Calculated properties

When the gas-phase reaction Si(OCH3)3(CH2CH2CH3) + C6H5OH → Si(OCH3)2(OC6H5)(CH2CH2CH3) + CH3OH (second reactant: a molecular model of a phenolic hydroxyl; surface modeled: an oxidised carbon mask, or a resist) is calculated with transition-state theory with Eckart tunneling on ωB97M-V//ωB97X-D3(BJ) (remark: not checked against measurements), the log10 of the rate constant in cm³ molecule⁻¹ s⁻¹ (100 °C, high-pressure limit) is -28.9, the log10 of the rate constant in cm³ molecule⁻¹ s⁻¹ (200 °C, high-pressure limit) is -26.4, the log10 of the rate constant in cm³ molecule⁻¹ s⁻¹ (300 °C, high-pressure limit) is -24.7 and the log10 of the rate constant in cm³ molecule⁻¹ s⁻¹ (400 °C, high-pressure limit) is -23.5.

We ran r2SCAN+rVV10//rev-vdW-DF2 on the reaction Ru(EtCp)2* + O* → Ru(cyclo[C(CH2CH2)CHCHCHCH])(EtCp)* + OH* on Ru(10-11) (remark: this method puts whole depositions too far uphill) and found that its reaction energy (each species adsorbed separately) is -2.14 eV.

We ran transition-state theory on r2SCAN+rVV10 (no better than guessing on published processes) on the initial uptake of MoCl5 after the inhibitor aniline (100 Pa; a full layer wherever it stays) on bare Mo(110) versus amorphous SiO2 with 4.1 OH per nm² (precursor at 10 Pa) (remark: this method missed its lab check on sticking probabilities; first steps on ideal surfaces, not a film's selectivity; one patch of a glass that a learned potential made; the slab has a lower form; this approach missed its lab check on selectivity; uptake on SiO2 may be too low) and found that its log10 of the uptake rate on Mo(110) over that on SiO2 (250 °C) is 1.0.

We ran DFT (r2SCAN) on S at the Σ5 symmetric tilt grain boundary with [001] tilt axis and (210) GB plane in bcc Mo (most favorable interstitial site, 1 solute per 0.89 nm² of boundary) (remark: this method missed its lab check) and found that its segregation energy from a substitutional site in bulk Mo (negative if bound) is -2.02 eV.

When the reaction ZrCl3* + F* + SiCl4(g) → ZrCl4* + SiFCl3(g) at a top Zr atom (originally bonded to 6 F) on ZrF4 in amorphous form (1.39 nm² surface cell) is calculated with rev-vdW-DF2//r2SCAN+rVV10 (remark: not checked against measurements; a state may be metastable; one site of one small amorphous model), the reaction energy of the ligand's uptake is 0.19 eV.

We ran HSE06 ΔSCF on r2SCAN geometries on an O atom (neighbours Ga at 1.86 Å (which has 5 O), Ga at 1.88 Å (4 O), Zn at 2.13 Å (5 O)) in amorphous InGaZnO_x (In/Ga/Zn molar ratio 2/2/1) (undefected host, quenched structure no. 2) (remark: not checked against measurements; a learned potential made the glass) and found that its core-level O 1s binding-energy shift (relative to its element's mean in the defect-free film) is -0.62 eV.

We ran transition-state theory on ωB97M-V//r2SCAN+rVV10 on the reaction OH* + HexSH → C6H13S* + H2O (HexSH = hexanethiol) on methylated amorphous SiO2 (a model of SiOCH), with 2.8 Si-CH3 and 1.4 OH per nm² (1.45 nm² cell, gas at 10 Pa) (remark: r2SCAN+rVV10 missed its lab check on sticking probabilities; one patch of a glass that a learned potential made; the slab may have a lower form) and found that its Arrhenius activation energy of the reaction from the adsorbed state (250 °C) is 1.81 eV, its log10 of the rate constant of the reaction from the adsorbed state in s⁻¹ (250 °C) is -5.6, its log10 of the reverse rate constant in s⁻¹ (250 °C) is 1.9 and its log10 of the reaction probability per collision (250 °C) is -15.5.

We ran hybrid DFT (HSE06) on a F dopant on an O site neighboring a Si dopant on an In site in cubic diindium trioxide (global-minimum configuration found for each charge state) (remark: not checked against measurements) and found that its relaxation volume (charge +2, Fermi level at the valence band top) is -6.2 Å³, its relaxation volume (charge +2, Fermi level at the conduction band bottom) is 5.7 Å³, its slope of the formation energy with tensile biaxial strain in the (001) plane (charge +2, Fermi level at the valence band top, minimum over orientations) is 26 meV/%, its slope of the formation energy with tensile biaxial strain in the (001) plane (charge +2, Fermi level at the valence band top, maximum over orientations) is 92 meV/%, its slope of the formation energy with tensile strain under uniaxial stress along [110] (charge +2, Fermi level at the valence band top, minimum over orientations) is -4 meV/% and its slope of the formation energy with tensile strain under uniaxial stress along [110] (charge +2, Fermi level at the valence band top, maximum over orientations) is 65 meV/%.

We ran DFT (r2SCAN) on a Ti atom (bonded to 6 N at 2.09 to 2.19 Å; 2.3 Å into the electrode from the electrode's outer plane) in a stack of monoclinic HfO2(001) slab contacted on both sides by TiN(111) (remark: one small model of the interface) and found that its Bader charge of Ti (ground state) is 1.83 e.

We ran DFT (r2SCAN) on the vacancy-mediated jump of one V solute atom into an adjacent vacant Ag site in metallic silver (Ag) (space group Fm-3m, no. 225) (migration path of 2.9 Å, initial-to-final site vector (0, 0.5, 0.5) in crystal coordinates) (remark: not checked against measurements; sensitive to the k-points; not relaxed in its magnetic state) and found that its energy barrier is 0.59 eV.

We ran transition-state theory on HSE06-D3(BJ)//r2SCAN+rVV10 on the etch step (*Si)GeH(OH)2 → *Si(OH) + GeH(OH)(g) (GeH(OH) leaving) on Si(111), with one H on each top Si atom (1.15 nm² cell) (remark: r2SCAN+rVV10 missed its lab check on barriers) and found that its log10 of the rate constant of crossing the barrier in s⁻¹ (25 °C) is -8.4, its log10 of the rate constant of crossing the barrier in s⁻¹ (250 °C) is 0.6 and its log10 of the rate constant of crossing the barrier in s⁻¹ (600 °C) is 5.4.

We ran r2SCAN+rVV10 on a C atom (in C2H6N; bonded to 3 H and N; one of 2 alike) of the adsorbed product of the step SiMe3* → SiMe2* + Me* (earlier: SiMe3(NMe2) dissociates at its bond to NMe2) on clean Al(111) (coverage = 0.91/nm2) (remark: the product may have lower forms) and found that its shortest bond length C-H is 1.09 Å, its longest bond length C-H is 1.10 Å, its bond length C-N is 1.48 Å and its height above the adsorbate-free surface's top heavy atom is 3.0 Å.

When Sr3Li4Sb4 (space group Immm, no. 71) (structure optimized with r2SCAN, axes chosen so that c > b > a) is calculated with DFT (r2SCAN) (remark: without dispersion, so weakly bound layers or chains may lie too far apart; its Fermi surface is small, so slight doping could change this greatly), the mean Fermi velocity is 3.67 ×10⁵ m/s.

We ran r2SCAN+rVV10//rev-vdW-DF2 on Ti(C2H5)Br3 on Al-terminated Al3Ti(110) (remark: the same calculation in rev-vdW-DF2 missed its lab check) and found that its formation energy (against Ti(s), HBr(g), CH4(g) and H2(g)) is -4.74 eV.

We ran HISS on a Hg dopant on a Ga site in gallium mononitride (GaN) (μ_tot(q = 0) = 1 μB, μ_tot(q = -1) = 0 μB) (remark: such values missed their lab check) and found that its relaxation energy (charge 0, from the geometry of charge -1) is 0.51 eV, its Huang Rhys factor (charge 0, from the geometry of charge -1) is 18, its effective phonon energy (charge 0, along the 0/-1 configuration coordinate) is 22 meV, its relaxation energy (charge -1, from the geometry of charge 0) is 0.62 eV, its Huang Rhys factor (charge -1, from the geometry of charge 0) is 20 and its effective phonon energy (charge -1, along the 0/-1 configuration coordinate) is 26 meV.

We ran harmonic transition-state theory on rev-vdW-DF2 on the loss of one I atom from adsorbed Hf(NH)I to the Hf/N-terminated HfN(100) surface, leaving Hf(NH)* and I* (remark: this method missed its lab check on barriers; the program warned about an electronic state; close to its periodic image, so may depend on the cell's size) and found that its log10 of the forward rate constant in s⁻¹ (200 °C) is 4.5, its log10 of the forward rate constant in s⁻¹ (300 °C) is 5.9, its log10 of the forward rate constant in s⁻¹ (400 °C) is 6.9 and its log10 of the backward rate constant in s⁻¹ (300 °C, per site at unit coverages) is 11.8.

We ran PBEsol on r2SCAN+rVV10 geometries on an Y_Al–O_N complex at the 180° domain wall lying in the (11-20) plane of wurtzite AlN (armchair inversion domain boundary, charge state +1, defect pair at (0.333, 0.667, 0) and (-0.333, 0.333, 0) in the nonpolar parent cell, wall area 107 Å² per pair, wall kept planar during motion) (remark: not checked against measurements; uncorrected for its images' field, which can attract the wall) and found that its highest overall climb for the wall to pass the defect (easier direction) is 2.013 eV and its highest overall climb for the wall to pass the defect (harder direction) is 2.058 eV.

When an O atom (bonded to 3 In and 1 Zn; 3.41 Å from the defect) at an O vacancy (charge 0; the missing O was bonded to 4 In; nearest metals In at 1.7 Å, In at 1.9 Å, In at 2.1 Å, In at 2.6 Å and Zn at 3.2 Å) in amorphous InGaZnO_x (In/Ga/Zn molar ratio 5/1/3) is calculated with DFT (r2SCAN) (remark: such values missed their lab check; a learned potential made the glass; it may ionize in a larger cell), the quadrupole coupling C_Q of ¹⁷O is -2.11 MHz and the field-gradient asymmetry η is 0.84.

We ran HSE06 + Boltzmann transport with a constant mean free path on Y3Pt2Ga9 (space group Immm) (r2SCAN structure, axes a < b < c) (remark: not checked against measurements) and found that its transverse orbital magnetoresistance Δρ/ρ (averaged over three axes, with field times mean free path at 100 T nm) is 2.0 %, its transverse orbital magnetoresistance Δρ/ρ (averaged over three axes, with field times mean free path at 1000 T nm) is 49 %, its longitudinal orbital magnetoresistance Δρ/ρ (averaged over three axes, with field times mean free path at 100 T nm) is 0.89 % and its longitudinal orbital magnetoresistance Δρ/ρ (averaged over three axes, with field times mean free path at 1000 T nm) is 17 %.

We ran transition-state theory on rev-vdW-DF2//r2SCAN+rVV10 on HfCl4 adsorbed on a full inhibitor layer of butanal (bound by butanal → C4H7O* + ½ H2; 5.6 per nm²) on bare TiN(100) (1.78 nm² cell, gas at 10 Pa) (remark: not checked against measurements; its electronic state is in doubt; with estimated vibrations) and found that its log10 of the equilibrium fractional coverage by the intact molecule, ignoring reactions (250 °C) is -10.0.

We ran HSE06//r2SCAN+rVV10 on the removal of one surface atom as GaBr3(g) on restructured amorphous InGaZnO4 bearing OH groups, of which 6.9 per nm² have been replaced with bromine (1.16 nm² surface cell) (remark: not checked against measurements; a rebuilt layer, which a real surface needn't reach; an upper bound; one patch of a glass that a learned potential made) and found that its removal energy (at the easiest site found, with any ligands taken from the surface) is 2.25 eV.

We ran PBE0-D3(BJ)//ωB97X-D3(BJ) on the reaction NbO2(OH)(g) + e⁻ → NbO2(g) + OH⁻(g) (remark: not checked against measurements) and found that its thermochemical threshold energy at 0 K is 3.23 eV.

When the ligand transfer F* + HI → I* + HF, which hands I to a top Al atom (originally bonded to 3 O and 3 F) on fluorinated α-Al2O3(0001), θ(F) = 15.3 nm⁻² (1.37 nm² surface cell) is calculated with transition-state theory on RPBE//r2SCAN+rVV10 (remark: r2SCAN+rVV10 missed its lab check on barriers; a lower path may exist), the log10 of the rate of crossing the barrier in s⁻¹ (from the gas at 1 Torr, per free site, 150 °C) is -44.9, the log10 of the rate of crossing the barrier in s⁻¹ (from the gas at 1 Torr, per free site, 250 °C) is -35.7 and the log10 of the rate of crossing the barrier in s⁻¹ (from the gas at 1 Torr, per free site, 350 °C) is -29.4.

We ran binary-encounter-Bethe (BEB) theory on Hartree-Fock orbitals with an ωB97M-V threshold on gaseous SiH3Cl (name: chlorosilane) (remark: not checked against measurements) and found that its electron energy at the peak of the ionization cross section is 66 eV.

When gaseous CrMe (name: methylchromium) is calculated with PBE0-D3(BJ)//ωB97X-D3(BJ) (remark: not checked against measurements), the vertical ionization energy is 7.40 eV, the adiabatic ionization energy is 7.36 eV, the vertical electron affinity is 0.35 eV, the adiabatic electron affinity is 0.37 eV and the anion vertical detachment energy is 0.37 eV.

When Mo-site-doped 2H-MoSe2 (P63/mmc) with an atomic ratio Ta/(Mo + Ta) of 2% (3.2×10²⁰ cm⁻³) (bulk layered host at its undoped r2SCAN+rVV10 lattice constants, regularly spaced neutral dopants, without spin-orbit effects) is calculated with TASK on r2SCAN+rVV10 geometries (remark: not checked against measurements), the shift of the valence band edge on doping (aligned at the host's cores) is 0.044 eV, the spectral weight kept by the valence band edge is 96 %, the share of the valence band edge on Ta is 2.0 %, the shift of the conduction band edge on doping (aligned at the host's cores) is 0.016 eV, the spectral weight kept by the conduction band edge is 98 % and the share of the conduction band edge on Ta is 0.2 %.

When Al at the Σ3 (111)[1-10] symmetric tilt grain boundary in fcc Cu (one solute atom per 0.66 nm²) is calculated with DFT (r2SCAN) (remark: only its sign was checked against measurements), the Rice-Wang change in the work of separation per solute atom (negative if embrittling) (solute at its most stable site on either fracture surface) is -0.18 eV and the change in the work of separation per area (solute at its most stable site on either fracture surface) is -0.04 J/m².

We ran hybrid DFT (HSE06) on HgPt5P (space group P4/mmm, no. 123) (r2SCAN-relaxed structure) and found that its ballistic conductance per area (across the (001) plane) is 0.386 ×10¹⁵ S/m², its ballistic conductance per area (across the (100) plane) is 0.463 ×10¹⁵ S/m², its ballistic conductance per area (across the (110) plane) is 0.454 ×10¹⁵ S/m², its ballistic conductance per area (across the (101) plane) is 0.459 ×10¹⁵ S/m² and its ballistic conductance per area (across the (111) plane) is 0.460 ×10¹⁵ S/m².

We ran r2SCAN on r2SCAN+rVV10 geometries on a C atom (in CHO2; bonded to H and 2 O) of reacted HCOOH (split into CHO2 (on Hf) and H (on O)) on hydroxylated (-111) surface of monoclinic HfO2 with 2.3 terminal and 2.3 bridging OH groups per nm² (coverage = 0.76/nm2) (remark: other products may be lower) and found that its Bader charge of C (ground state) is 1.67 e.

When Si-C bond breaking by acid hydrolysis (H3O⁺, aqueous) in the Si(OH)3-CH3 cluster model of a low-dielectric-constant organosilicate (with 3 extra water molecules treated explicitly, 1 mol L⁻¹ etchant, via a dissociative pathway) is calculated with LC-ωPBE-D3(BJ)/SMD//B3LYP-D4 (remark: this method missed its lab check; no saddle was found, so a constrained structure stands in for it; probably too high, as the hydronium must stay beside the bond), the Gibbs energy of the second transition state relative to the separated reactants (Si-O forms, 25 °C) is 153.4 kJ/mol.

We ran PBE0-D3(BJ)//ωB97X-D3(BJ) on the gas-phase metathesis of TiI4 with SiH3N(CH3)2 to form Ti(N(CH3)2)I3 and SiH3I (remark: not checked against measurements) and found that its reaction enthalpy at 298 K is -10.9 kJ/mol.

When the gas-phase dissociative electron attachment e⁻ + Si(iPr)Cl2 → Si(iPr)Cl⁻ + Cl is calculated with PBE0-D3(BJ)//ωB97X-D3(BJ) (remark: not checked against measurements), the thermochemical threshold energy at 0 K is 2.54 eV.